SiF4 adsorbed on Ir(111) was studied in detailed balance with unit sticking on optB88-vdW//rev-vdW-DF2 (remark: the same calculation in rev-vdW-DF2 missed its lab check on binding energies), where its lg(k_des/s⁻¹) at T = 200 °C equals 12.1, its lg(k_des/s⁻¹) at T = 300 °C equals 12.5 and its lg(k_des/s⁻¹) at T = 400 °C equals 12.7.

Ru(tmm)(CO)3 adsorbed on Ru(10-11) (tmm: trimethylenemethane) was studied in detailed balance with unit sticking on r²SCAN+rVV10//rev-vdW-DF2 (remark: the same calculation in rev-vdW-DF2 missed its lab check on binding energies), where its lg(k_des/s⁻¹) at T = 200 °C equals -34.3, its lg(k_des/s⁻¹) at T = 300 °C equals -24.9 and its lg(k_des/s⁻¹) at T = 400 °C equals -18.4.

Within detailed balance with unit sticking on r²SCAN+rVV10//rev-vdW-DF2, MoI3 adsorbed on Mo(111) (remark: the same calculation in rev-vdW-DF2 missed its lab check on binding energies) is found to have a lg(k_des/s⁻¹) at T = 200 °C of -74.5, a lg(k_des/s⁻¹) at T = 300 °C of -58.3 and a lg(k_des/s⁻¹) at T = 400 °C of -47.0.

surface-bound SiCl₃N(CH₃)₂ on (10-11)-oriented hexagonal MoSi₂ with silicon termination was studied in detailed balance with unit sticking on optB88-vdW//rev-vdW-DF2 (remark: the same calculation in rev-vdW-DF2 missed its lab check on binding energies), where its lg(k_des/s⁻¹) at T = 200 °C equals 9.5, its lg(k_des/s⁻¹) at T = 300 °C equals 10.8 and its lg(k_des/s⁻¹) at T = 400 °C equals 11.7.

Within detailed balance with unit sticking on rev-vdW-DF2, a cyclo[CH(SiI₃)CHCHCHCH] ring adsorbed on the Si-terminated TiSi₂(111) surface (C54 structure) (remark: this method missed its lab check on binding energies) is found to have a lg(k_des/s⁻¹) at T = 200 °C of 9.9, a lg(k_des/s⁻¹) at T = 300 °C of 11.6 and a lg(k_des/s⁻¹) at T = 400 °C of 12.8.

Al(N(CH3)2)F2 adsorbed on Al/Rh-terminated RhAl(110) was studied in detailed balance with unit sticking on r²SCAN+rVV10//rev-vdW-DF2 (remark: the same calculation in rev-vdW-DF2 missed its lab check on binding energies), where its lg(k_des/s⁻¹) at T = 200 °C equals -9.7, its lg(k_des/s⁻¹) at T = 300 °C equals -4.9 and its lg(k_des/s⁻¹) at T = 400 °C equals -1.5.

Within detailed balance with unit sticking on RPBE//rev-vdW-DF2, AlH(N(CH3)2)2 adsorbed on Al-terminated γ-TiAl(110) (remark: the same calculation in rev-vdW-DF2 missed its lab check on binding energies) is found to have a lg(k_des/s⁻¹) at T = 200 °C of 3.2, a lg(k_des/s⁻¹) at T = 300 °C of 6.1 and a lg(k_des/s⁻¹) at T = 400 °C of 8.1.

WOF(ads) on W(110) was studied in detailed balance with unit sticking on RPBE//rev-vdW-DF2 (remark: the same calculation in rev-vdW-DF2 missed its lab check on binding energies), where its lg(k_des/s⁻¹) at T = 200 °C equals -37.5, its lg(k_des/s⁻¹) at T = 300 °C equals -27.8 and its lg(k_des/s⁻¹) at T = 400 °C equals -21.0.